Simulation summary

| crystal | symmetry | method | remark | result |
|---|---|---|---|---|
| monoclinic Lu4S5O3 | No. 8 | MACE-MPA-0+D3(BJ) (machine-learned potential) | - | shear modulus (Hill average) 26.42 GPa; Young's modulus (Hill average) 71.30 GPa; highest zone-centre vibration of the computed cell 799.7 cm⁻¹; Poisson's ratio (Hill average) 0.350; longitudinal speed of sound in a polycrystal 4.095 km/s; transverse speed of sound in a polycrystal 1.970 km/s |
| triclinic GeSnSiC3 | No. 1 | PET-OMat-S (machine-learned potential) | - | shear modulus (Hill average) 100.2 GPa; Young's modulus (Hill average) 244.4 GPa; highest zone-centre vibration of the computed cell 928.0 cm⁻¹; Poisson's ratio (Hill average) 0.220; longitudinal speed of sound in a polycrystal 7.205 km/s; transverse speed of sound in a polycrystal 4.316 km/s |
| CuAu-ordered CuInS2 | P-4m2 | PET-OMat-S+D3(BJ) (machine-learned potential) | - | shear modulus (Hill average) 24.13 GPa; Young's modulus (Hill average) 65.23 GPa; elastic constant C11 118.9 GPa; elastic constant C12 39.92 GPa; elastic constant C13 63.03 GPa; elastic constant C33 89.46 GPa |
| MgZrN2 | R-3m | r2SCAN | - | shear modulus (Hill average) 134.4 GPa; Young's modulus (Hill average) 326.7 GPa; elastic constant C11 449.3 GPa; elastic constant C12 101.9 GPa; elastic constant C13 67.46 GPa; elastic constant C33 364.0 GPa |
| triclinic ZnGa2S2Se2 | No. 1 | PET-OMat-S (machine-learned potential) | - | shear modulus (Hill average) 26.54 GPa; Young's modulus (Hill average) 65.16 GPa; highest zone-centre vibration of the computed cell 323.5 cm⁻¹; Poisson's ratio (Hill average) 0.228; longitudinal speed of sound in a polycrystal 4.168 km/s; transverse speed of sound in a polycrystal 2.475 km/s |
| Cs2MgBr2Cl2 | I4/mmm | revPBE0 | - | shear modulus (Hill average) 7.09 GPa; Young's modulus (Hill average) 17.90 GPa; elastic constant C11 26.58 GPa; elastic constant C12 11.32 GPa; elastic constant C13 5.81 GPa; elastic constant C33 17.74 GPa |
| tetragonal AgCu2MnSe4 | No. 121 | SevenNet-0 (machine-learned potential) | - | shear modulus (Hill average) 13.38 GPa; Young's modulus (Hill average) 36.93 GPa; elastic constant C11 67.12 GPa; elastic constant C12 50.13 GPa; elastic constant C13 44.65 GPa; elastic constant C33 55.13 GPa |
| monoclinic MgBeSi2As2P2 | No. 5 | PET-OMAD-S (machine-learned potential) | - | shear modulus (Hill average) 39.64 GPa; Young's modulus (Hill average) 101.3 GPa; highest zone-centre vibration of the computed cell 506.9 cm⁻¹; energy of mixing from MgBeSi2As4 and MgBeSi2P4 in the I-4 structure 4.621 meV/atom; Poisson's ratio (Hill average) 0.278; longitudinal speed of sound in a polycrystal 6.377 km/s |
| tetragonal Cu4Rh2Ti5Al | No. 107 | MACE-MPA-0 (machine-learned potential) | - | shear modulus (Hill average) 37.10 GPa; Young's modulus (Hill average) 102.3 GPa; highest zone-centre vibration of the computed cell 284.6 cm⁻¹; Poisson's ratio (Hill average) 0.379; longitudinal speed of sound in a polycrystal 5.226 km/s; transverse speed of sound in a polycrystal 2.310 km/s |
| trigonal Hg3In2GaTe3I3 | No. 157 | MACE-MPA-0+D3(BJ) (machine-learned potential) | - | shear modulus (Hill average) 10.47 GPa; Young's modulus (Hill average) 26.80 GPa; highest zone-centre vibration of the computed cell 226.4 cm⁻¹; energy of mixing from HgGaTeI and HgInTeI in the P3m1 structure -0.285 meV/atom; Poisson's ratio (Hill average) 0.280 |
| orthorhombic Cr3Pt3Au2 | No. 65 | PET-OMat-S (machine-learned potential) | not the ground state | shear modulus (Hill average) 52.84 GPa; Young's modulus (Hill average) 142.3 GPa; highest zone-centre vibration of the computed cell 225.1 cm⁻¹; Poisson's ratio (Hill average) 0.346; longitudinal speed of sound in a polycrystal 3.874 km/s; transverse speed of sound in a polycrystal 1.879 km/s |
| monoclinic LaSc3N2O3 | No. 8 | MACE-MPA-0+D3(BJ) (machine-learned potential) | - | shear modulus (Hill average) 49.82 GPa; Young's modulus (Hill average) 130.1 GPa; highest zone-centre vibration of the computed cell 661.2 cm⁻¹; energy of mixing from La4N2O3 and Sc4N2O3 in the C2/m structure 67.13 meV/atom; Poisson's ratio (Hill average) 0.306; longitudinal speed of sound in a polycrystal 6.114 km/s |
| monoclinic LaY5Sb3As3 | No. 8 | PET-OMAD-S (machine-learned potential) | - | shear modulus (Hill average) 36.39 GPa; Young's modulus (Hill average) 92.06 GPa; highest zone-centre vibration of the computed cell 190.7 cm⁻¹; energy of mixing from LaY5Sb6 and LaY5As6 in the C2/m structure 21.11 meV/atom; Poisson's ratio (Hill average) 0.265; longitudinal speed of sound in a polycrystal 4.351 km/s |
| Sr2Y2Au2SeS5 | Pm | PET-OMAD-S (machine-learned potential) | - | shear modulus (Hill average) 28.55 GPa; Young's modulus (Hill average) 72.99 GPa; highest zone-centre vibration of the computed cell 277.3 cm⁻¹; energy of mixing from SrYAuSe3 and SrYAuS3 in the P21/m structure 17.69 meV/atom; Poisson's ratio (Hill average) 0.279; longitudinal speed of sound in a polycrystal 3.981 km/s |
| orthorhombic WRu2Ir | No. 63 | MACE-MPA-0 (machine-learned potential) | - | shear modulus (Hill average) 201.8 GPa; Young's modulus (Hill average) 515.6 GPa; Poisson's ratio (Hill average) 0.278; longitudinal speed of sound in a polycrystal 6.310 km/s; transverse speed of sound in a polycrystal 3.500 km/s; elastic Debye temperature 475.2 K |
| monoclinic RbTiSe2 | No. 15 | SevenNet-0 (machine-learned potential) | - | shear modulus (Hill average) 5.51 GPa; Young's modulus (Hill average) 14.05 GPa; Poisson's ratio (Hill average) 0.275; longitudinal speed of sound in a polycrystal 2.240 km/s; transverse speed of sound in a polycrystal 1.247 km/s; elastic Debye temperature 127.5 K |
| monoclinic ordered Sc2Te2.5Se0.5 | No. 5 | SevenNet-l3i5+D3(BJ) (machine-learned potential) | - | shear modulus (Hill average) 17.98 GPa; Young's modulus (Hill average) 48.43 GPa; highest zone-centre vibration of the computed cell 267.4 cm⁻¹; energy of mixing from Sc2Te3 and Sc2Se3 in the R-3c structure 4.439 meV/atom; Poisson's ratio (Hill average) 0.347; longitudinal speed of sound in a polycrystal 3.808 km/s |
| tetragonal Mg12RhIn3 | No. 123 | PET-OMAD-S (machine-learned potential) | - | shear modulus (Hill average) 21.79 GPa; Young's modulus (Hill average) 55.96 GPa; elastic constant C11 68.21 GPa; elastic constant C12 29.92 GPa; elastic constant C13 32.98 GPa; elastic constant C33 60.56 GPa |
| monoclinic Cs2Tl3Br5 | No. 12 | PET-MAD-S 1.6+D3(BJ) (machine-learned potential) | - | shear modulus (Hill average) 3.89 GPa; Young's modulus (Hill average) 10.73 GPa; highest zone-centre vibration of the computed cell 101.6 cm⁻¹; Poisson's ratio (Hill average) 0.378; longitudinal speed of sound in a polycrystal 1.953 km/s; transverse speed of sound in a polycrystal 0.864 km/s |
| ZrTiSn | P-62m | MACE-MPA-0 (machine-learned potential) | - | shear modulus (Hill average) 46.89 GPa; Young's modulus (Hill average) 123.1 GPa; elastic constant C11 167.5 GPa; elastic constant C12 88.53 GPa; elastic constant C13 88.76 GPa; elastic constant C33 129.7 GPa |
| monoclinic Sr3AlGaAs4 | No. 8 | PET-OMat-S (machine-learned potential) | - | shear modulus (Hill average) 15.40 GPa; Young's modulus (Hill average) 40.35 GPa; highest zone-centre vibration of the computed cell 341.8 cm⁻¹; Poisson's ratio (Hill average) 0.310; longitudinal speed of sound in a polycrystal 3.562 km/s; transverse speed of sound in a polycrystal 1.868 km/s |
| CoAgCu | C2/m | EAM (force field) | - | shear modulus (Hill average) 33.86 GPa; Young's modulus (Hill average) 93.32 GPa; Poisson's ratio (Hill average) 0.378; longitudinal speed of sound in a polycrystal 4.309 km/s; transverse speed of sound in a polycrystal 1.908 km/s; elastic Debye temperature 267.9 K |
| monoclinic Ba2CuAsO | No. 11 | HSE06 | - | shear modulus (Hill average) 28.78 GPa; Young's modulus (Hill average) 72.84 GPa; Poisson's ratio (Hill average) 0.265; longitudinal speed of sound in a polycrystal 3.950 km/s; transverse speed of sound in a polycrystal 2.232 km/s; elastic Debye temperature 253.9 K |
| triclinic In5As3PSb | No. 1 | GFN1-xTB (tight binding) | - | shear modulus (Hill average) 14.00 GPa; Young's modulus (Hill average) 38.59 GPa; highest zone-centre vibration of the computed cell 326.4 cm⁻¹; energy of mixing from In5As4Sb and In5P4Sb in the I-4 structure -10.00 meV/atom; Poisson's ratio (Hill average) 0.379; Vickers hardness (empirical estimate) 2.113 GPa |
| Ge2SbTe4 | C2/m | PET-OMat-S (machine-learned potential) | - | shear modulus (Hill average) 11.35 GPa; Young's modulus (Hill average) 30.01 GPa; Poisson's ratio (Hill average) 0.323; longitudinal speed of sound in a polycrystal 2.723 km/s; transverse speed of sound in a polycrystal 1.394 km/s; elastic Debye temperature 147.1 K |
| monoclinic Ga2Ge2O7 | No. 14 | PBEsol | - | shear modulus (Hill average) 50.40 GPa; Young's modulus (Hill average) 130.8 GPa; Poisson's ratio (Hill average) 0.298; longitudinal speed of sound in a polycrystal 5.924 km/s; transverse speed of sound in a polycrystal 3.178 km/s |
| CuCd2InS4 | I-42m | r2SCAN | - | shear modulus (Hill average) 21.08 GPa; Young's modulus (Hill average) 57.22 GPa; elastic constant C11 80.91 GPa; elastic constant C12 58.11 GPa; elastic constant C13 59.20 GPa; elastic constant C33 85.88 GPa |
| orthorhombic Pb2SnSSe2 | No. 44 | PET-OMAD-S (machine-learned potential) | - | shear modulus (Hill average) 22.69 GPa; Young's modulus (Hill average) 59.21 GPa; Poisson's ratio (Hill average) 0.305; longitudinal speed of sound in a polycrystal 3.288 km/s; transverse speed of sound in a polycrystal 1.742 km/s; elastic Debye temperature 193.8 K |
| hexagonal LiO | No. 187 | MACE-MPA-0+D3(BJ) (machine-learned potential) | - | shear modulus (Hill average) 34.77 GPa; Young's modulus (Hill average) 88.91 GPa; elastic constant C11 167.4 GPa; elastic constant C12 59.72 GPa; elastic constant C13 -4.29 GPa; elastic constant C33 171.3 GPa |
| trigonal Sr3Pd4Bi2Sb2 | No. 164 | SevenNet-l3i5 (machine-learned potential) | - | shear modulus (Hill average) 16.80 GPa; Young's modulus (Hill average) 45.75 GPa; elastic constant C11 90.74 GPa; elastic constant C12 51.05 GPa; elastic constant C13 46.10 GPa; elastic constant C33 53.91 GPa |
| tetragonal SiS2 | - | r2SCAN | - | shear modulus (Hill average) 22.09 GPa; Young's modulus (Hill average) 53.32 GPa; elastic constant C11 59.63 GPa; elastic constant C12 -2.38 GPa; elastic constant C13 29.51 GPa; elastic constant C33 55.68 GPa |
| Co2Pt2Ni4Si3Ge | I4mm | PET-OMat-S (machine-learned potential) | - | shear modulus (Hill average) 62.29 GPa; Young's modulus (Hill average) 168.8 GPa; highest zone-centre vibration of the computed cell 459.1 cm⁻¹; energy of mixing from CoPtNi2Ge2 and CoPtNi2Si2 in the P4mm structure 3.896 meV/atom; Poisson's ratio (Hill average) 0.355; longitudinal speed of sound in a polycrystal 5.248 km/s |